Computed values

Compound, Symmetry, Method, Result
rhombohedral SrSiH6, R-3m, r²SCAN, "electrons per atom (filled shells, Si 3p) 2.7; band centre from the valence band top (filled shells, Si 3p) -3.96 eV; electrons per atom (filled shells, H 1s) 1.3; band centre from the valence band top (filled shells, H 1s) -2.71 eV"
TiFeRuRh, F-43m, r²SCAN, nearest neighbours (Fe–Ru) 2.62 Å; nearest neighbours (Ti–Rh) 2.62 Å; nearest neighbours (Ti–Ru) 2.62 Å
Sr4CaS5, I4/mmm, r2SCAN+rVV10, energy of formation -2.47 eV per atom
orthorhombic SnTe2, Ibam, r2SCAN+rVV10, energy of formation -0.10 eV per atom